First-principles data

cubic WO3 by r2SCAN => theoretical energy gap 0.93 eV; vs experimental value: WO3 (γ, monoclinic I): band gap = 2.6 eV (298 K)
Cr2VSe4 in C2/m, No. 12 by r2SCAN => ρ_calc 5.70 g/cc, formation energy with respect to competing phases -21 meV/atom, cohesive energy of the solid 4.03 eV atom⁻¹
BiCrO3 in I-42d, No. 122 by r2SCAN+U => E_f -1.69 eV atom⁻¹
KVH3 in P63/mmc, No. 194 by r2SCAN => maximum local moment m_max 1.66 Bohr magnetons, saturation magnetization 0.00 T, magnetic energy difference ΔE = E_other − EFM (lowest-energy other order) -342 meV per magnetic atom
ScMnAl in Imma, No. 74 by r2SCAN => magnetic moment 0.00 μ_B/atom
Tl2HgZnF6 in R-3, No. 148 by r2SCAN => theoretical energy gap 3.38 eV
K2InAlS4 in I-4, No. 82 by r2SCAN+rVV10 => magnetic moment 0.00 μ_B/atom
YbPdZn in Pnma, No. 62 by r2SCAN => magnetic moment 0.00 μ_B/atom